Calculated properties

RPBE on r2SCAN geometries predicts that the recoil ejection of Mo from the surface of initially bare Mo(110), then modified (added H: 21.5 per nm²) (kick along the outward normal to the Mo atom, which has 10 Mo-Mo and 4 Mo-H bonds to the surface and lies 1.17 Å below the highest atom, 0.84 nm² cell at 0 K) (remark: the same calculation in r2SCAN missed its lab check on differences between elements' cohesive energies) has a ΔE for removal of neutral Mo to infinity (all atoms frozen) of 8.88 eV.
r2SCAN predicts that the recoil ejection of Ge from the surface of adsorbate-free Si0.5Ge0.5(100) with p(2×2) dimer buckling (outward normal kick, Ge site with 3 Ge-Ge and 1 Ge-Si bonds to the surface, 1.50 Å down from the uppermost atom, 1.22 nm² surface cell at 0 K) (remark: not checked against measurements) has a ΔE for removal of neutral Ge to infinity (all atoms frozen) of 6.74 eV.
PBEsol on r2SCAN geometries gives the recoil ejection of Hf from the surface of hydroxylated monoclinic HfO2(-111) (2.3 terminal and 2.3 bridging OH per nm²) with OH replaced by F at 3.1 per nm² (outward normal recoil of Hf (6 Hf-O, 1 Hf-F surface bonds, depth 2.01 Å below the top atom), cell area 1.31 nm², 0 K) (remark: not checked against measurements) a ΔE for removal of neutral Hf to infinity (all atoms frozen) of 25.30 eV.